PBEsol gives ordered GaSb0.5P0.5 (Pmc21) an aggregate shear-wave velocity V_S of 2.783 km s⁻¹ and a Debye temperature from elastic constants of 319.0 K. AM05 gives SbNO (Cc) (remark: doubtful: it relaxed to a cell whose proportions differ from the given one's by over 8%) an aggregate shear-wave velocity V_S of 1.504 km s⁻¹ and a Debye temperature from elastic constants of 184.6 K. PBEsol gives Ga2BaSe2Te2 (Cccm) an aggregate shear-wave velocity V_S of 1.726 km s⁻¹ and a Debye temperature from elastic constants of 181.1 K. PBEsol gives Ni3Pd2PtFe4 (P4mm) an aggregate shear-wave velocity V_S of 2.897 km s⁻¹ and a Debye temperature from elastic constants of 419.1 K. r2SCAN gives Bi2Ca4BaO2 (Pmm2) an aggregate shear-wave velocity V_S of 2.195 km s⁻¹ and a Debye temperature from elastic constants of 244.4 K. PBEsol gives Cu2Rh5Mn (I4/mmm) an aggregate shear-wave velocity V_S of 3.260 km s⁻¹ and a Debye temperature from elastic constants of 462.4 K. PBEsol predicts that Ni5Ag2 (I4/mmm) has an aggregate shear-wave velocity V_S of 2.504 km s⁻¹ and a Debye temperature from elastic constants of 364.1 K. PBEsol gives InLi3 (I4/mmm) an aggregate shear-wave velocity V_S of 2.221 km s⁻¹ and a Debye temperature from elastic constants of 281.5 K. BEEF-vdW gives RhTa (P21/m) an aggregate shear-wave velocity V_S of 2.281 km s⁻¹ and a Debye temperature from elastic constants of 301.7 K. r2SCAN predicts that IrInS4 (P2/m) has an aggregate shear-wave velocity V_S of 2.557 km s⁻¹ and a Debye temperature from elastic constants of 314.5 K. r2SCAN gives Co5Nb3Ti2 (P4/mmm) (lattice parameters set to Ti2Nb3Ru5 values) an aggregate shear-wave velocity V_S of 3.018 km s⁻¹ and a Debye temperature from elastic constants of 404.1 K. r2SCAN gives MnCo2Pt9 (P4/mmm) an aggregate shear-wave velocity V_S of 2.291 km s⁻¹ and a Debye temperature from elastic constants of 312.3 K.